| Crystal | Space group | Case | Method | Remark | Result | measured |
|---|---|---|---|---|---|---|
| GaBi | Pm-3m | - | PBEsol | - | D(E) averaged from about 0.2 eV below to about 0.2 eV above E_F 0.558 states/eV per atom | - |
| CsCl-type NiGa | - | - | r2SCAN | - | D(E) averaged from about 0.2 eV below to about 0.2 eV above E_F 0.407 states/eV per atom; mean magnitude of the group velocity on the Fermi surface 7.645 10⁵ m/s; Drude ħω_p (rms average over x, y and z) 7.385 eV; directionally averaged resistivity–mean free path product 7.137 10⁻¹⁶ Ω m² | - |
| trigonal Si₃CGe₂ | P3m1, #156 | - | rSCAN | - | D(E) averaged from about 0.2 eV below to about 0.2 eV above E_F 0.099 states/eV per atom | - |
| TaReSe4 | P-6m2 | at 1 GPa | PBEsol | - | D(E) averaged from about 0.2 eV below to about 0.2 eV above E_F 0.774 states/eV per atom | - |
| beta-NiAs₂ | - | - | PBEsol | - | D(E) averaged from about 0.2 eV below to about 0.2 eV above E_F 0.427 states/eV per atom | - |
| tetragonal Mg₄Sb₂Se | P4/mmm, #123 | at the lattice parameters of Mg₄As₂Se | LDA | - | D(E) averaged from about 0.2 eV below to about 0.2 eV above E_F 0.346 states/eV per atom | - |
| hexagonal Y₃TiO₆ | P6̄2m, #189 | - | WC | - | D(E) averaged from about 0.2 eV below to about 0.2 eV above E_F 0.454 states/eV per atom; near-E_F spin polarization 72.43 %; maximum atom-resolved spin moment 0.488 Bohr magnetons | - |
| orthorhombic ZrTaGe₂ | Pmm2, #25 | - | PW91 | - | D(E) averaged from about 0.2 eV below to about 0.2 eV above E_F 0.493 states/eV per atom; mean magnitude of the group velocity on the Fermi surface 5.452 10⁵ m/s | - |
| orthorhombic NbMo₅IrPt | Pmm2, #25 | - | vdW-DF-cx | - | D(E) averaged from about 0.2 eV below to about 0.2 eV above E_F 1.187 states/eV per atom | - |
| monoclinic Fe₂Ni₅ | C2/m, #12 | - | revPBE | - | D(E) averaged from about 0.2 eV below to about 0.2 eV above E_F 1.042 states/eV per atom; near-E_F spin polarization -68.35 %; maximum atom-resolved spin moment 2.674 Bohr magnetons | - |
| Ni2NBr | P-4m2 | on the lattice of Ni2NCl | LDA | - | D(E) averaged from about 0.2 eV below to about 0.2 eV above E_F 0.789 states/eV per atom; mean magnitude of the group velocity on the Fermi surface 1.910 10⁵ m/s | - |
| trigonal CdPbPCl | P3m1, #156 | - | LDA | - | D(E) averaged from about 0.2 eV below to about 0.2 eV above E_F 0.231 states/eV per atom | - |
| NbAg | Cmmm | - | r2SCAN+rVV10 | - | D(E) averaged from about 0.2 eV below to about 0.2 eV above E_F 0.717 states/eV per atom; mean magnitude of the group velocity on the Fermi surface 5.659 10⁵ m/s | - |
| Cs2AgGaCl6 | P4/mmm | at 1 GPa | PBEsol | - | D(E) averaged from about 0.2 eV below to about 0.2 eV above E_F 0.108 states/eV per atom | - |
| cubic MnAl | Pm3̄m, #221 | sheared by +4.5% between the [110] and [001] axes | PBEsol | - | D(E) averaged from about 0.2 eV below to about 0.2 eV above E_F 0.965 states/eV per atom; mean magnitude of the group velocity on the Fermi surface 2.655 10⁵ m/s; near-E_F spin polarization -81.33 %; maximum atom-resolved spin moment 1.800 Bohr magnetons; energy difference ΔE with respect to the unstrained lattice 8.599 meV/atom; shear stress 4.993 GPa | unstrained MnAl (τ, P4/mmm): ordered moment = 1.94 μB (for Mn) |
| trigonal BaCd₂PSb | P3m1, #156 | - | PBE | - | D(E) averaged from about 0.2 eV below to about 0.2 eV above E_F 0.033 states/eV per atom | - |
| hexagonal LuGaGe | P6̄m2, #187 | at the lattice parameters of NdGaGe | PBE | - | D(E) averaged from about 0.2 eV below to about 0.2 eV above E_F 0.488 states/eV per atom; mean magnitude of the group velocity on the Fermi surface 5.966 10⁵ m/s | - |
| delafossite PtCoO₂ | - | - | SCAN | doubtful | D(E) averaged from about 0.2 eV below to about 0.2 eV above E_F 0.137 states/eV per atom | - |
| monoclinic Zr₂Ti₃N₅ | C2/m, #12 | at 4.5 GPa | SCAN | - | D(E) averaged from about 0.2 eV below to about 0.2 eV above E_F 0.394 states/eV per atom | - |
| monoclinic Cd₄SSeTe₂ | P2/m, #10 | - | r2SCAN+rVV10 | - | D(E) averaged from about 0.2 eV below to about 0.2 eV above E_F 0.211 states/eV per atom | - |
| ReMoO6 | P4/mmm | +1% uniaxial strain along [100] | PBEsol | - | D(E) averaged from about 0.2 eV below to about 0.2 eV above E_F 0.158 states/eV per atom; energy difference ΔE with respect to the unstrained lattice 2.470 meV/atom; σ_uniaxial (tensile > 0) 5.869 GPa | - |
| cubic Ni₂CuSn | F4̄3m, #216 | at 1.5 GPa | r2SCAN | - | D(E) averaged from about 0.2 eV below to about 0.2 eV above E_F 0.526 states/eV per atom; mean magnitude of the group velocity on the Fermi surface 6.508 10⁵ m/s | - |
| ZrTiSb₂Br₂ | - | two-dimensional crystal | PBE | doubtful | D(E) averaged from about 0.2 eV below to about 0.2 eV above E_F 0.650 states/eV per atom | - |
| rhombohedral WMo | R3̄m, #166 | - | LDA | - | D(E) averaged from about 0.2 eV below to about 0.2 eV above E_F 0.783 states/eV per atom; mean magnitude of the group velocity on the Fermi surface 6.908 10⁵ m/s; energy difference ΔE with respect to the Cmm2 phase 407.0 meV/atom | - |